First-principles data

| formula | case | method | remark | saddle-point distance R(Zr···O) of the bond formed in the reaction [angstrom] | saddle-point distance R(Cl···Ga) of the bond formed in the reaction [angstrom] | saddle-point distance R(Zr···Cl) of the bond broken in the reaction [angstrom] |
|---|---|---|---|---|---|---|
| amorphous InGaZnO4 with no terminating surface groups | reaction ZrCl4 → ZrCl3* + Cl* (dissociative adsorption), in-plane supercell area of 1.16 nm² | r2SCAN+rVV10 | one patch of a glass that a learned potential made | 2.00 | 2.73 | 3.25 |